At the DFT (PBEsol) level, the band of the Zn-O stretch of O bonded to Hf and Zn (one mode per cell) at the reacting site after the step Zn-O-H* + Hf(NMe2)4 → Zn-O-Hf(NMe2)3* + HNMe2 (earlier: ZnMe2 binds at O-H and loses Me as CH4, then H2O replaces the grafted group's Me with OH, releasing CH4) on hydroxylated α-cristobalite SiO$_{2}$(101) (single silanols, 4.9 OH/nm²) (1.6 nm² cell) (remark: not checked against measurements; the product may have lower forms) shows an absolute IR intensity A per cell (E-field perpendicular to the surface) of 24 km/mol.
At the DFT (PBEsol) level, the band of the bend of SiH bonded to three C (6 modes per cell) beside the reacting site before the step SiH4(g) → SiH3* + H* (at two bonded surface atoms (bare Si and bare C)) on 4H-SiC(11$\bar{2}$0) with adsorbed H covering the rest of the surface (1.1 nm² cell) (remark: not checked against measurements; less sure, as it couples to atoms that were held; rough, from few k-points) shows an I$_{IR}$ per cell (in-plane, x + y) of 1800 km/mol.
At the r2SCAN+rVV10 level, the band of the torsion of OH bonded to Hf (mixed with the motion of the slab's own bonds; one mode per cell) at the reacting site before the step O-H* + RuCp2 → O-Ru(C5H5)* + CpH on hydroxylated m-HfO$_{2}$($\bar{1}$11) with 2.3 terminal and 2.3 bridging OH groups per nm² (1.3 nm² cell) (remark: not checked against measurements; less sure, as it couples to atoms that were held) shows an absolute IR intensity A per cell (E-field perpendicular to the surface) of 16 km/mol.
According to r2SCAN+rVV10, the band of the rock of CH2 bonded to C and three Mo (one mode per cell) at the reacting site after the step Et* → CH2=CH2* + H* (earlier: Et is adsorbed alone) on bare molybdenum (110) substrate (1.1 nm² cell) (remark: not checked against measurements; the product may have lower forms) has an absolute IR intensity A per cell (E-field perpendicular to the surface) of 0.1 km/mol.
According to r2SCAN+rVV10, the band of the bend of SiH bonded to three Si (8 modes per cell) at the reacting site after the step Si-H* + Hf(NEtMe)4 → Si-Hf(NEtMe)3* + HNEtMe on H-passivated Si(111) surface with one H bonded to each top-layer Si (1.2 nm² cell) (remark: not checked against measurements; the product may have lower forms) has an absolute IR intensity A per cell (E-field perpendicular to the surface) of 0.1 km/mol.
According to DFT (PBEsol), the band of the C-C stretch of CH bonded to two C and Ru (mixed with the bend of CH bonded to two C and Ru; the 4th highest in wavenumber of 4 such; one mode per cell) at the reacting site after the step C5H5* → C5H4* + H* (earlier: Cp is adsorbed alone) on bare ruthenium (0001) substrate (1.0 nm² cell) (remark: not checked against measurements; the product may have lower forms) has an absolute IR intensity A per cell (E-field perpendicular to the surface) of 0.0 km/mol.
At the rev-vdW-DF2 level, the band of the bend of OH bonded to Ti (mixed with the torsion of OH bonded to Ti; the 3rd highest in wavenumber of 4 such; 2 modes per cell) on anatase TiO$_{2}$(001) with a terminal OH density of 4.7 nm⁻² (1.3 nm² cell) (remark: not checked against measurements; the real surface's full reconstruction is left out) shows an absolute IR intensity A per cell (E-field perpendicular to the surface) of 2.7 km/mol.
According to rev-vdW-DF2, the band of the rock of CH3 bonded to C (4 modes per cell) at the reacting site after the step Ru(dmbd)(CO)3 → Ru(dmbd)(CO)2* + CO* (dmbd = 2,3-dimethylbutadiene) on bare aluminum (111) substrate (1.1 nm² cell) (remark: not checked against measurements; the product may have lower forms) has an absolute IR intensity A per cell (E-field perpendicular to the surface) of 6.0 km/mol.
According to rev-vdW-DF2, the band of the rock of CH3 bonded to C (mixed with the N-C stretch of CH2 bonded to C and N; C-C stretch of CH3 bonded to C; the 2nd highest in wavenumber of 3 such; one mode per cell) at the reacting site after the step Hf(NEtMe)4 → Hf(NEtMe)3* + NEtMe* on clean Ge(100)-p(2×2) with buckled dimers (1.3 nm² cell) (remark: not checked against measurements; the product may have lower forms) has an absolute IR intensity A per cell (E-field perpendicular to the surface) of 21 km/mol.
According to r2SCAN+rVV10, the band of the symmetric Si-C stretch of CH3 bonded to Si (one mode per cell) at the reacting site after the step SiMe3(NMe2) → SiMe3* + NMe2* on clean InP(110) slab (1.5 nm² cell) (remark: not checked against measurements; the product may have lower forms) has an absolute IR intensity A per cell (E-field perpendicular to the surface) of 4.0 km/mol.
At the DFT (PBEsol) level, the band of the symmetric N-H stretch of NH2 bonded to N and Rh (one mode per cell) at the reacting site after the step N2H4 → NHNH2* + H* (N2H4 dissociates at a bond to H) on bare rhodium (111) substrate (1.0 nm² cell) (remark: not checked against measurements; the product may have lower forms) shows an absolute IR intensity A per cell (E-field perpendicular to the surface) of 0.0 km/mol.
At the rev-vdW-DF2 level, the band of the bend of CH bonded to two C, Ir and Ru (mixed with the C-C stretch of CH bonded to two C and Ru; wag of CH2 bonded to C and Ir; the highest in wavenumber of 3 such; one mode per cell) at the reacting site after the step Ru(EtCp)2 → C14H17Ru* + H* (Ru(EtCp)2 dissociates at a C-H bond of an ethyl's CH3) on bare iridium (111) substrate (1.0 nm² cell) (remark: not checked against measurements; the product may have lower forms) shows an absolute IR intensity A per cell (E-field perpendicular to the surface) of 0.9 km/mol.
At the r2SCAN+rVV10 level, the band of the S-H stretch of weakly hydrogen-bonded SH2 bonded to Zn (the highest in wavenumber of 3 such; one mode per cell) at the reacting site before the step S-H* + SiMe3(NMe2) → S-SiMe3* + HNMe2 on zinc-blende ZnS(110), with one H2S for each top Zn, a third of them split into SH and H (1.2 nm² cell) (remark: not checked against measurements) shows an absolute IR intensity A per cell (E-field perpendicular to the surface) of 15 km/mol.
According to HSE06-D3(BJ), the band of the antisymmetric N-C stretch of CH3 bonded to N (mixed with the rock of CH3 bonded to N; the 3rd highest in wavenumber of 3 such; 2 modes per cell) at the reacting site after the step Hf(NMe2)4 → Hf(NMe2)3* + NMe2* on clean AlN(10$\bar{1}$0) slab (0.9 nm² cell) (remark: not checked against measurements; this method's intensities are noisy here, and weak ones by twofold or more; the product may have lower forms) has an absolute IR intensity A per cell (E-field perpendicular to the surface) of 0.2 km/mol.
According to DFT (PBEsol), the band of the antisymmetric N-C stretch of CH3 bonded to N (3 modes per cell) at the reacting site after the step Si-H* + Hf(NMe2)4 → Si-Hf(NMe2)3* + HNMe2 on Si$_{0.5}$Ge$_{0.5}$(100)-(2×1):H (one H bonded to each dimer atom) (1.2 nm² cell) (remark: not checked against measurements; one random arrangement of the alloy; the product may have lower forms) has an absolute IR intensity A per cell (E-field perpendicular to the surface) of 10 km/mol.
According to DFT (PBEsol), the band of the bend of OH bonded to Ga and In (the higher in wavenumber of 2 such; one mode per cell) at the reacting site after the step O-GaMe2* + H2O → O-GaMe(OH)* + CH4 (earlier: GaMe3 binds at O-H and loses Me as CH4) on amorphous InGaZnO$_{4}$ with a surface OH density of 6.9 nm⁻² (1.2 nm² cell) (remark: not checked against measurements; one small patch, and a learned potential made the glass; the product may have lower forms) has an absolute IR intensity A per cell (E-field perpendicular to the surface) of 7.3 km/mol.
At the DFT (PBEsol) level, the band of the Al-O stretch of OH bonded to two Al and Zn (one mode per cell) at the reacting site after the step O-SiMe3* + ZnEt2 → O-ZnEt* + SiMe3Et (earlier: SiMe3(NMe2) binds at O-H and loses NMe2 as HNMe2) on OH-terminated α-Al$_{2}$O$_{3}$(0001) with 15.3 bridging OH nm⁻² (1.4 nm² cell) (remark: not checked against measurements; another conformer than in r2SCAN+rVV10; the product may have lower forms; less sure, as it couples to atoms that were held) shows an absolute IR intensity A per cell (E-field perpendicular to the surface) of 15 km/mol.
At the DFT (PBEsol) level, the band of the Mo-Cl stretch of Cl bonded to Mo (one mode per cell) at the reacting site after the step MoO2Cl2 → MoO2Cl* + Cl* on bare copper (100) substrate (1.0 nm² cell) (remark: not checked against measurements; the product may have lower forms) shows an absolute IR intensity A per cell (E-field perpendicular to the surface) of 34 km/mol.